Task: estimate the LAK result for SnSi3O8 (P3) (at 1.5 GPa).
Answer: hole eff. mass (directional harmonic avg.) 2.339 m_e

Task: estimate the LAK result for Ba4TeSe3 (Pm-3m).
Answer: bulk modulus 37 GPa

Task: estimate the DFT (PBE) result for monoclinic AgSbS2 (#15) (+1.5% [001] uniaxial strain).
Answer: hole eff. mass (directional harmonic avg.) 0.947 m_e, E_strain 0.491 meV per atom and applied uniaxial stress (σ > 0 for tension) 0.444 GPa

Task: estimate the DFT (PBE) result for NbAlO4 (#65).
Answer: hole eff. mass (directional harmonic avg.) 1.730 m_e, Hill-averaged shear modulus GH 109.8 GPa, VRH-averaged elastic modulus E 279.0 GPa, νH 0.270 and longitudinal wave velocity of the polycrystalline aggregate 8.533 km s⁻¹

When unstrained Si3N4 (α, P31c) is measured, a = 7.748, c = 5.618 Å (298 K) and the density is 3.2 g/cm³ (300 K).
Q: What does DFT (PBEsol) give for alpha-Si3N4 (+1% isotropic strain within the (0001) plane)?
A: The cell parameter a is 7.867 Å, the cell length c is 5.620 Å, the crystal density is 3.093 g cm⁻³, the mean nearest-neighbor separation is 1.743 Å, the shortest Si–neighbor distance in the first coordination shell is 1.736 Å and the longest Si–X distance (X = first-shell neighbor) is 1.762 Å.

Q: What does HSE06 hybrid DFT give for VTiBa2O6 (#123)?
A: The magnetic moment per atom is 0.10 μ_B/atom.

Task: estimate the DFT (PBEsol) result for Mn2CuAl (Pmmm) (+2.25% shear strain between [010] and [100]).
Answer: magnetic moment per atom 1.36 μ_B/atom

Task: estimate the HSE03 result for a two-dimensional crystal of WSe2.
Answer: CBM depth below vacuum 3.58 eV

Q: What does DFT (PBEsol) give for ZrTaWN3 (P3m1) (at 5 GPa)?
A: The calculated band gap Eg is 0.00 eV.

Q: What does MACE-MPA-0 (machine-learned potential) give for NbBiSn2O6 (#38)?
A: The frequency of the lowest Γ-point optical mode (negative values denote imaginary frequencies) is 49.55 cm⁻¹.

Task: estimate the r2SCAN meta-GGA result for HfTi2TaSi8 (Pm).
Answer: mean bond length between the Ta site and its 10 nearest neighbours 2.722 Å

Task: estimate the revPBE result for PdMn3 (#187) (remark: doubtful: it includes the strain energy of another functional's geometry).
Answer: E_f 0.18 eV per atom

Task: estimate the DFT (PBEsol) result for PdNiGeSi (Pm) (+1.6% uniaxial strain along [100]).
Answer: cell parameter a 5.547 Å, b 3.354 Å, cell length c 5.939 Å, crystal density 7.992 g cm⁻³, mean nearest-neighbor separation 2.358 Å and shortest Ge–neighbor distance in the first coordination shell 2.391 Å

Task: estimate the r2SCAN meta-GGA result for ScPb2TaO6 (Pmm2) (-1% uniaxial strain along [001]).
Answer: electron effective mass m* 0.34 m_e

Q: What does DFT-LDA give for AlRuBi2O6 (#87)?
A: The magnetic moment per atom is 0.09 μ_B/atom.

Q: What does DFT-LDA give for Al3CuEr2 (#166)?
A: The volume is 17.9 Å^3/atom.